When butanal adsorbed on amorphous SiO2 with 4.1 OH per nm² (coverage 0.69 per nm², intact) is calculated with RPBE-D3//r2SCAN+rVV10 (remark: the same calculation in r2SCAN+rVV10 missed its lab check; one small patch, and a learned potential made the glass; the surface is metastable, as it has a lower form; at best metastable, as a reacted form is lower in r2SCAN+rVV10), the adsorption energy (negative if bound) is -1.11 eV.
We ran RPBE-D3//r2SCAN+rVV10 on acetic acid adsorbed on bare bixbyite In2O3(111) (coverage 0.56 per nm², intact) (remark: at best metastable, as a reacted form is lower in r2SCAN+rVV10) and found that its adsorption energy (negative if bound) is -0.49 eV.
When iPr-dad adsorbed on Si-terminated NiSi2(111) (iPr-dad: 1,4-diisopropyl-1,4-diazabutadiene) is calculated with RPBE//rev-vdW-DF2 (remark: the same calculation in rev-vdW-DF2 missed its lab check), the adsorption energy E<sub>ads</sub> (negative = bound) is -0.89 eV and the formation energy E<sub>f</sub> with respect to gaseous CH<sub>4</sub>, NH<sub>3</sub> and H<sub>2</sub> is 8.71 eV.
We ran ωB97M-V//r2SCAN+rVV10 on SiH3(NMe2) adsorbed on Si0.5Ge0.5(100)-(2×1), with one Cl on each dimer atom (coverage 0.82 per nm², intact) (remark: not checked against measurements; one random arrangement of the alloy) and found that its adsorption energy (negative if bound) is -0.34 eV.